Calculated properties

the aqueous cleavage of the Ta-O bond of TaO(OH)2-OTaO(OH)2 (a cluster model of Ta2O5) by acid hydrolysis with H3O⁺, 6 further explicit waters, etchant at 1 mol/L, hydrolysis
functional: LC-ωPBE-D3(BJ)/SMD//B3LYP-D4
remark: this method missed its lab check; the metal has fewer neighbors than in many solids, so may react far more easily than its film; the metal may hold too few waters; ωB97M-V's barriers on metals are below measured ones; forms with a further bridge, which can be much lower, were left out
activation free energy at 25 °C (largest rise from the reactants or any earlier minimum): 103.9 kJ/mol
decadic logarithm of the Eyring–Polanyi rate per bond in s⁻¹ at 25 °C with etchant at 1 mol dm⁻³: -5.4

SiH2F-GeH3 cluster model of SiGe at the second transition state of Si–Ge bond hydrolysis by liquid water, 3 further explicit waters, in pure water, associative path; at this point: Si-Ge breaks
functional: B3LYP-D4/C-PCM
distance between the central Si and the leaving Ge: 3.394 Å
imaginary-mode frequency νi (magnitude): 57 cm-1

RuAl(110) slab, initially bare, with I surface coverage of 1.0 atoms per square nanometre, removal of one surface atom as Ru(g), lateral cell area of 1.00 nm²
functional: r²SCAN+rVV10
remark: not checked against measurements; an upper bound; its electronic state is in doubt; r2SCAN+rVV10's magnetism here may be an artefact
energy cost of removal at the easiest site found, with any ligands abstracted from the surface: 7.46 eV

glassy InGaZnO4, H atom (neighbours In at 1.89 Å (which has 5 O), In at 2.01 Å (4 O); nearest O at 2.58 and 2.60 Å) at an O vacancy holding two H (charge 0; as two H on metals; the missing O was bonded to 3 In and 1 Zn; nearest metals Zn at 1.9 Å, In at 2.2 Å, In at 2.2 Å, In at 2.3 Å and Zn at 3.0 Å)
functional: DFT-r2SCAN
remark: such values missed their lab check, which had only other elements; a learned potential made the glass
nuclear quadrupole coupling constant C_Q of ²H: 0.053 MHz
electric-field-gradient (EFG) asymmetry η: 0.17

hexagonal AlN (P6_3mc), B4 structure, fully relaxed (pure) shear in the (11-22)[-1-123] system
functional: DFT-r2SCAN
normal strain εn across the shear plane at γ = 1.4%: 0.1 %
normal strain εn across the shear plane at γ = 3.5%: 0.2 %
normal strain εn across the shear plane at γ = 7%: 0.7 %
normal strain εn across the shear plane at γ = 10.5%: 1.3 %
normal strain εn across the shear plane at γ = 14%: 2.1 %
normal strain εn across the shear plane at γ = 17.5%: 2.9 %

boron–barium neutral-atom pair in isolation, b = 0 trajectory on the lowest electronic state found, as a function of relative translational energy
functional: scalar-relativistic ωB97M-V
remark: not checked against measurements
closest-approach distance at 1000 eV: 0.4158 Å
closest-approach distance at 3000 eV: 0.2607 Å

gaseous RuMeCl⁺, quartet, cation of: chloro(methyl)ruthenium
functional: ωB97X-D3(BJ)
energy of zero-point vibrations: 0.989 eV
lowest harmonic vibrational frequency: 86 cm-1
highest normal-mode frequency (harmonic): 3203 cm-1

Si-terminated IrSi(011) surface with adsorbed F atoms (lattice axes b < a < c), simulation cell of 1.57 nm² in the surface plane
functional: RPBE//rev-vdW-DF2
remark: not checked against measurements; the surface itself rearranges; at best metastable in rev-vdW-DF2; may be far too high, as forms that rebuild the surface were set aside
E_f per adsorbate at 12.7 nm⁻² (average, referenced to F2(g)): -3.15 eV

Si(111) slab with every first-layer Si singly terminated by H, Cl atom (in Cl2HMoO2; bonded to Mo; one of 2 alike) of reacted MoO2Cl2 (split into Cl2MoO (on H and Si) and O (on Si)), θ = 0.87 nm⁻²
functional: HSE06 ΔSCF on r²SCAN+rVV10 geometries
remark: its lab check passed, but had no case like this; other products may be lower
chlorine 2p3/2 ionisation energy referred to the adsorbate-free surface's vacuum level after calibration against a single measured line: 202.08 eV

(10-13)[1-210] STGB in hcp Hf
functional: r²SCAN + Landauer transport
remark: this method missed its lab check
AR: 2.33 fΩ m²
mean reflection coefficient for electrons: 56.8 %
specific Landauer conductance (per unit area): 0.2438 ×10¹⁵ S/m²

PhSH adsorbed on hydroxylated monoclinic HfO2(-111), with 2.3 terminal OH and 2.3 bridging OH per nm², molecularly adsorbed at 0.76 per nm²
functional: r²SCAN+rVV10
surface distortion energy: 0.21 eV
distortion energy of the adsorbate, E_dist,ads: 0.05 eV
adsorbate-surface interaction energy E_int at the adsorbed geometry: -1.60 eV
ΔEc,nl on adsorption (nonlocal dispersion term): -0.52 eV

amorphous Ga-Zn oxide (Ga:Zn = 5:1), H atom (neighbours Ga at 2.04 Å (which has 4 O), Ga at 2.14 Å (4 O); nearest O at 2.00 and 2.09 Å) with the most spin in its sphere at interstitial H (charge 0; as H on metal; nearest metals Ga at 2.0 Å, Ga at 2.1 Å, Ga at 2.3 Å, Ga at 2.5 Å and Ga at 3.0 Å)
functional: LAK on r²SCAN geometries
remark: a learned potential made the glass; this form is never the stable one in HSE06
spin-up minus spin-down s-electron count in the atomic PAW sphere: 0.291 electrons

trimethylsilylated α-cristobalite SiO2(101) (2.4 OSiMe3/nm², 2.4 OH/nm²), C atom (bonded to 3 H and In; one of 3 alike) of intact adsorbed InMe3, θ = 0.61 nm⁻²
functional: r²SCAN ΔSCF on r²SCAN+rVV10 geometries
remark: its lab check passed, but had no case like this; one of several forms of this termination
carbon 1s ionisation energy referred to the adsorbate-free surface's vacuum level after calibration against a single measured line: 287.91 eV

gas-phase dissociation Ru(allyl)Br → Ru(allyl) + Br
functional: B2GP-PLYP-D3(BJ)//ωB97X-D3(BJ)
remark: not checked against measurements
bond cleavage energy at 0 K: 3.58 eV

SiO2 film on the Si(111) substrate, Si atom (bonded to 3 Si at 2.36 to 2.37 Å; 0.0 Å from the defect's centre; 0.4 Å into the Si from the interface) at a Si dangling bond (backed by three Si, a centre of the Pb family) (charge -1; 0.4 Å into the Si from the interface) in a stack
functional: PBEsol ΔSCF on HSE06 geometries
remark: atoms' shifts narrowly missed their lab check; one small model of the interface; the frozen core made Si's shifts 12% too large in test molecules
Si 2p core-level shift (CLS) referenced to the same atom in the defect-free cell: -1.30 eV
initial-state component of the Si 2p CLS vs. the same atom in the defect-free cell: -1.07 eV
final-state (screening) contribution to the Si 2p binding energy shift relative to the same atom in the defect-free structure: -0.23 eV

aqueous cleavage of the Si-O bond of Si(OH)2-O in the ring Si(OH)2O(Si(OH)2O) (a cluster model of strained SiO2) by HF, explicit solvation by 3 further H2O, 1 mol dm⁻³ etchant, by an associative mechanism
functional: LC-ωPBE-D3(BJ)/SMD//B3LYP-D4
remark: this method missed its lab check; the change with temperature is unreliable
decadic logarithm of the Eyring–Polanyi rate per bond in s⁻¹ at 80 °C with etchant at 1 mol dm⁻³: 7.1

an isolated pair of neutral Ti and Cu atoms, lowest electronic state found, classical scattering by the repulsive part of the potential, Cu striking Ti at rest, by laboratory energy
functional: scalar-relativistic r²SCAN
remark: not checked against measurements
nuclear stopping cross section at 233 eV: 362 eV Å²
nuclear stopping cross section at 698 eV: 660 eV Å²
nuclear stopping cross section at 2328 eV: 1170 eV Å²
nuclear stopping cross section at 6983 eV: 1820 eV Å²

hydroxylated TiO2 (anatase) (001), 4.7 terminal OH/nm^2, reaction OH* + CF3COOH → O2CCF3* + H2O (surface group's replacement), 1.28 nm² slab cell
functional: r²SCAN+rVV10
d_Ti-O (new bond, final state): 2.07 Å

non-crystalline sp² BN, reaction B-N + HF → B-F + H-N of one molecule with one B-N bond, one scissile bond of 1.46 Å selected for a low-lying transition state, with 3 N around the target B and 3 B around the leaving N, whose other bonds are at 95° and 139° to it
functional: r²SCAN+rVV10
remark: the glass is a bond-switching model
ΔZPE of the pre-reaction complex (vs. free molecule + bare glass): 0.05 eV

the reaction CH2CNC* → CH2C* + CN* on Ru(0001)
functional: r²SCAN+rVV10//rev-vdW-DF2
remark: the same calculation in rev-vdW-DF2 missed its lab check
barrier height from the adsorbed reactant to the transition state: 0.46 eV

SiF2I adsorbed on Ni/Si-terminated NiSi(010) (axes b < a < c)
functional: rev-vdW-DF2
q_ads (Bader): -0.33 e
ΔΦ upon adsorption (1 adsorbate per 1.16 nm²): 0.07 eV
largest harmonic frequency of the adsorbed species: 871 cm-1

α-Al2O3, (C_O–H_i) defect complex, charge +3, C1 symmetry, local vibrational mode: the highest of 4, mainly a stretch of C-H
functional: DFT-r2SCAN
kinetic energy distribution (KED) fraction for the H atom in the defect: 0.93
kinetic energy distribution (KED) fraction for the C atom in the defect: 0.07
inclination to the c axis of the motion of the hydrogen atom in the defect: 70 degrees

an isolated pair of neutral K and Au atoms, lowest electronic state found, relative to the separate atoms
functional: scalar-relativistic Hartree-Fock
remark: not checked against measurements
pair interaction energy at an interatomic distance of 2.2 Å: 1.084 eV
pair interaction energy at an interatomic distance of 2.4 Å: -0.041 eV

the gas-phase dissociative ionization e⁻ + AlH3(py) → AlH2(py) + H⁺ + 2 e⁻, py: pyridine
functional: B2GP-PLYP-D3(BJ)//ωB97X-D3(BJ)
remark: not checked against measurements
thermochemical threshold at 0 K: 17.01 eV